Simulation summary

According to r2SCAN+rVV10, the Ruddlesden-Popper phase Ca4Hf3O10 (stress-free) (remark: not checked against measurements; the Ruddlesden-Popper cell can't hold tilts that may lower it) has an energy relative to 3 perovskite CaHfO3 + 1 rock-salt CaO of 350.7 meV per formula unit.